First-principles data

SiOCH, modeled as methylated amorphous SiO2 with 2.8 Si-CH3 and 1.4 OH per nm², hexanethiol adsorbed, in-plane cell area 1.45 nm² by optB88-vdW//r²SCAN+rVV10 (remark: not checked against measurements; one patch of a glass that a learned potential made; the slab may have a lower form) -> energy of molecular adsorption, with negative values meaning bound -1.12 eV